First-principles data

crystal, symmetry, case, theory, remark, ²⁹Si Fermi contact term [MHz], anisotropic HF interaction constant b for ²⁹Si (defined by A∥ = a + 2b) [MHz]
4H-SiC, P63mc, "F_C–As_Si center, 4H polytype, charge +1, spin 1/2, on the hexagonal site of Si and the quasi-cubic site of C, about C1 symmetry, nucleus: Si with 4 C at 1.88 to 1.90 Å, 3.11 Å from the atom with the most spin", DD-PBE0 on HSE06 geometries, the isotropic part lacks core polarization, -26.9, -2.00